At the r2SCAN+rVV10 level, a bilayer of MoSSe (S-Mo-Se from the bottom) midway between AbA BaB and AbA CbC stacking (sites lettered from the bottom, anions in capitals) (remark: not checked against measurements) shows a total energy relative to the AbA BaB configuration of 20.86 meV per unit cell, an interlayer spacing d (between the facing atomic planes) of 3.310 angstrom and a potential step ΔV (upper minus lower vacuum) of 1393.7 mV.
At the r2SCAN+rVV10 level, a bilayer of MoSSe (Se-Mo-S from the bottom) on WSe2 midway between AbA BaB and AbA CbC stacking (registry given bottom first, anions in caps, strained to a shared lattice constant a) (remark: not checked against measurements) shows a total energy relative to the AbA BaB configuration of 23.47 meV per unit cell, an interlayer spacing d (between the facing atomic planes) of 3.420 angstrom and a potential step ΔV (upper minus lower vacuum) of -755.1 mV.
At the DFT (LDA) level, an antiparallel bilayer of WSe2 in AbA AcA stacking (sites labeled bottom to top, uppercase for anions and lowercase for cations) (remark: not checked against measurements) shows a total energy relative to the AbA BaB configuration of 73.96 meV per unit cell and an interlayer spacing d (between the facing atomic planes) of 3.763 angstrom.
At the r2SCAN+rVV10 level, an antiparallel bilayer of MoSe2 on WSe2 midway between AbA BaB and AbA CbC stacking (registry given bottom first, anions in caps, strained to a shared lattice constant a) (remark: not checked against measurements) shows a total energy relative to the AbA BaB configuration of 23.10 meV per unit cell, an interlayer spacing d (between the facing atomic planes) of 3.401 angstrom and a potential step ΔV (upper minus lower vacuum) of -30.6 mV.
At the r2SCAN+rVV10 level, a bilayer of WSSe (Se-W-S from the bottom) on WSe2 midway between AbA BaB and AbA CbC stacking (sites lettered from the bottom, anions in capitals, strained to a common lattice) (remark: not checked against measurements) shows a total energy relative to the AbA BaB configuration of 23.92 meV per unit cell, an interlayer spacing d (between the facing atomic planes) of 3.434 angstrom and a potential step ΔV (upper minus lower vacuum) of -699.2 mV.
At the r2SCAN+rVV10 level, a bilayer of H-MoSTe (S-Mo-Te from the bottom) on WSe2 with its upper layer shifted 7/12 of the cell's long diagonal from AbA AcA stacking (sites lettered from the bottom, anions in capitals, strained to a common lattice, AbA BaB is at 1/3) (remark: not checked against measurements) shows a total energy relative to the AbA BaB configuration of 17.03 meV per unit cell, an interlayer spacing d (between the facing atomic planes) of 3.220 angstrom and a potential step ΔV (upper minus lower vacuum) of 1393.8 mV.
At the DFT (LDA) level, a bilayer of WSSe (S-W-Se from the bottom) on MoSSe (S-Mo-Se from the bottom) in AbA CbC stacking (registry given bottom first, anions in caps, strained to a shared lattice constant a) (remark: not checked against measurements) shows a total energy relative to the AbA BaB configuration of 31.13 meV per unit cell, an interlayer spacing d (between the facing atomic planes) of 3.130 angstrom, a potential step ΔV (upper minus lower vacuum) of 1334.8 mV, a frequency of the shearing vibration between rigid layers of 12.1 1/cm and a LB mode frequency (rigid-layer approximation) of 25.5 1/cm.
According to optB86b-vdW, an antiparallel bilayer of WS2 on MoS2 midway between AbA BaB and AbA CbC stacking (registry given bottom first, anions in caps, strained to a shared lattice constant a) (remark: not checked against measurements; sensitive to the choice of valence shells) has a total energy relative to the AbA BaB configuration of 20.42 meV per unit cell and an interlayer spacing d (between the facing atomic planes) of 3.192 angstrom.
According to rev-vdW-DF2, a bilayer of WSSe (Se-W-S from the bottom) on WSSe (S-W-Se from the bottom) in AbA CbC stacking (sites lettered from the bottom, anions in capitals) (remark: not checked against measurements; sensitive to the choice of valence shells) has a total energy relative to the AbA BaB configuration of 30.80 meV per unit cell and an interlayer spacing d (between the facing atomic planes) of 3.363 angstrom.
According to r2SCAN+rVV10, the WSe2/H-WSTe heterobilayer (AbA CbC stacking, Janus layer S–W–Te, all listed bottom to top) (registry given bottom first, anions in caps, strained to a shared lattice constant a) (remark: not checked against measurements) has a total energy relative to the AbA BaB configuration of 13.08 meV per unit cell, an interlayer spacing d (between the facing atomic planes) of 3.200 angstrom, a potential step ΔV (upper minus lower vacuum) of 1386.8 mV, a frequency of the shearing vibration between rigid layers of 12.0 1/cm, a LB mode frequency (rigid-layer approximation) of 23.5 1/cm and an electron transfer from the bottom layer to the top layer of 2.76 ×10¹² cm⁻².
According to r2SCAN+rVV10, an antiparallel bilayer of MoS2 with its upper layer shifted 5/6 of the cell's long diagonal from AbA AcA stacking (sites lettered from the bottom, anions in capitals, AbA BaB is at 1/3) (remark: not checked against measurements) has a total energy relative to the AbA BaB configuration of 46.18 meV per unit cell and an interlayer spacing d (between the facing atomic planes) of 3.463 angstrom.
According to optB86b-vdW, an antiparallel bilayer of MoSe2 midway between AbA BaB and AbA CbC stacking (sites lettered from the bottom, anions in capitals) (remark: not checked against measurements; sensitive to the choice of valence shells) has a total energy relative to the AbA BaB configuration of 24.57 meV per unit cell and an interlayer spacing d (between the facing atomic planes) of 3.319 angstrom.
At the DFT (LDA) level, a bilayer of H-MoSTe (Te-Mo-S from the bottom) on MoSe2 in AbA AcA stacking (sites lettered from the bottom, anions in capitals, strained to a common lattice) (remark: not checked against measurements) shows a total energy relative to the AbA BaB configuration of 84.70 meV per unit cell, an interlayer spacing d (between the facing atomic planes) of 3.923 angstrom and a potential step ΔV (upper minus lower vacuum) of -1327.4 mV.
At the r2SCAN+rVV10 level, a bilayer of MoSSe (Se-Mo-S from the bottom) on MoSe2 with its upper layer shifted 5/12 of the cell's long diagonal from AbA AcA stacking (sites lettered from the bottom, anions in capitals, strained to a common lattice, AbA BaB is at 1/3) (remark: not checked against measurements) shows a total energy relative to the AbA BaB configuration of 10.34 meV per unit cell, an interlayer spacing d (between the facing atomic planes) of 3.336 angstrom and a potential step ΔV (upper minus lower vacuum) of -729.7 mV.